r²SCAN+SOC predicts that the (110) surface plane of Y₅Ru₄Ga in P4/mmm (d_slab = 9.6 Å) (remark: doubtful) has a D(E) averaged from about 0.2 eV below to about 0.2 eV above EF of 0.772 states/eV per atom.

vdW-DF2 predicts that the (001) surface plane of RhPt₂Bi₄ in C2/m (d_slab = 12.1 Å) has a D(E) averaged from about 0.2 eV below to about 0.2 eV above EF of 0.584 states/eV per atom.

PBEsol gives the (100) surface of Ti2PdSi2 in P4/mbm (6.2 Å film) a D(E) averaged from about 0.2 eV below to about 0.2 eV above EF of 0.801 states/eV per atom.

PBEsol gives the (010) surface plane of HfPtSi in P2₁/m (d_slab = 3.9 Å) a D(E) averaged from about 0.2 eV below to about 0.2 eV above EF of 0.554 states/eV per atom.